First-principles data

V₃BO₆ in Pnma by r²SCAN+U => mean atomic volume 9.7 Å^3/atom